{"compound": "jarosite-type RbFe3(SeO4)2(OH)6", "method": "r2SCAN+U", "E_hull [meV per atom]": 0.0, "ρ_calc [g/cm³]": 3.71}
{"compound": "wöhlerite (Na2Ca4ZrNbSi4O17F)", "method": "DFT-r2SCAN", "b-axis electron effective mass [mₑ]": 40}
{"compound": "Ag3MgF6", "space_group": "P21/c", "method": "DFT-HSE06", "theoretical minimum direct energy gap [eV]": 1.66}
{"compound": "Mn2ZnAl", "space_group": "P4/mmm, No. 123", "method": "DFT-r2SCAN", "DOS at EF [per eV per atom]": 0.52}